- Mo-Cu compound Mo3Cu in Pm-3m: DFT-r2SCAN phonon-limited resistivity at 300 K 10.5 μΩ cm